First-principles data

r²SCAN on HSE06 geometries run on periclase (MgO), Li-Li pair (Li_Mg–Li_Mg), charge -1, spin 1/2, about C2v symmetry, nucleus: Mg with 6 O at 2.04 to 2.13 Å, 2.1 Å from the atom with the most spin, mean of 2 alike (remark: HSE06, which gave the structure, may spread the hole too far; the isotropic part lacks core polarization) finished: isotropic ²⁵Mg hyperfine coupling a = 2.99 MHz, axial ²⁵Mg hyperfine coupling b (A∥ = a + 2b) = -0.43 MHz
binary-encounter-Bethe (BEB) theory on G0W0 levels//ωB97X-D3(BJ) run on gaseous PtCl2, name: platinum dichloride (remark: not checked against measurements) finished: peak total electron-impact ionization cross section = 12.8 Å², electron energy at the peak of the ionization cross section = 72 eV
r²SCAN+rVV10 run on short-circuited WSi2/o-HfO2/WSi2 heterostructure (polar Pca2_1 phase, Si-terminated electrodes, all layers (001)-oriented), 8 cation planes thick, tetragonal WSi2 strained to fit the film, abrupt single-domain model, polarization counted from cubic fluorite, polarized from bottom to top, with one O moved from the film's outermost layer into the electrode at the bottom interface, one per 52 Å², neutral cell, planes counted from the interface that the polarization points away from (remark: not checked against measurements) finished: mean cation Bader charge in cation plane 1 = 2.50 e, mean cation Bader charge in cation plane 2 = 2.66 e, mean cation Bader charge in cation plane 3 = 2.66 e, mean cation Bader charge in cation plane 4 = 2.66 e, mean cation Bader charge in cation plane 5 = 2.66 e, mean cation Bader charge in cation plane 6 = 2.66 e
HSE06 hybrid DFT run on baddeleyite-type HfO2, F-In pair (F_O–In_Hf), in its lowest form at each charge (remark: the supercell may bias an open shell's anisotropy; not checked against measurements) finished: slope of the formation energy with tensile biaxial strain in the (001) plane (charge +1, Fermi level at the valence band top) = -39 meV/%, slope of the formation energy with tensile strain under uniaxial stress along [100] (charge +1, Fermi level at the valence band top) = -8 meV/%